DFT results

bare Co(0001), ordered monolayer of the alcohol C10H5F17O (R-OH → RO* + ½ H2, R = 1H,1H,2H,2H-perfluorodecyl), 2.72 molecules per nm², 1 per cell
functional: optB88-vdW on rev-vdW-DF2 geometries
remark: not checked against measurements; uncertain by about 0.2 μB
change in the ferromagnetic slab's spin moment on coating: 0.0 μB per molecule